| crystal | symmetry | functional | mean density of states in a window of roughly ±0.4 eV centred on E_F [states/eV per atom] |
|---|---|---|---|
| Pt-Ag compound Pt₃Ag | I4/mmm | r2SCAN+SOC | 0.993 |